Computed values

orthorhombic Na3POS3 [Cmc21], neutral hydrogen interstitial, 32-atom cell
functional: GGA-PBEsol
net spin magnetization integrated over the cell: 1 μB
highest spin magnetic moment among all atomic sites: 0.117 μB

triclinic Mo2SeTe3 [P1], chlorine incorporated on the selenium sublattice (site 1 of 2), 1 in 4
functional: r2SCAN+rVV10
net spin magnetization integrated over the cell: 1 μB
highest spin magnetic moment among all atomic sites: 0.592 μB